Simulation summary

We ran r²SCAN on an O atom (bonded to 2 In, 1 Ga and 1 Zn at 1.96 to 2.23 Å) in InGaZnO₄ quenched into the amorphous state at 270 K ps⁻¹ (defect-free, melt-quenched sample 7) (remark: such values missed their lab check; a learned potential made the glass) and found that its ¹⁷O quadrupolar coupling constant C_Q is -4.13 MHz and its electric field gradient asymmetry parameter is 0.76.